Within PBE, the Sb_As⁰ defect in InAlAsSb in R3m, No. 160 (biaxially strained by -1.2% in the (0001) plane (ordered-cell indices), supercell of 28 atoms) is found to have a mean outward displacement of first-shell atoms from the defect site of 0.138 Å and a maximum host-atom displacement of 0.168 Å. The Al_Sc⁰ defect (site 2 of 2) in Sc3AlN4 in C2/m, No. 12 (supercell size: 32 atoms) was studied in PBE, where its mean outward displacement of first-shell atoms from the defect site equals -0.078 Å and its maximum host-atom displacement equals 0.123 Å. The V_Mo⁰ defect (site 2 of 4) in Mo4SSe7 in P3m1, No. 156 (supercell size: 36 atoms) was studied in PBE+D3(BJ), where its mean outward displacement of first-shell atoms from the defect site equals -0.041 Å and its maximum host-atom displacement equals 0.044 Å. A neutral As vacancy in Cu2Co2AsSb in P4mm (24-atom cell) was studied in PBE, where its mean outward displacement of first-shell atoms from the defect site equals -0.046 Å and its maximum host-atom displacement equals 0.209 Å.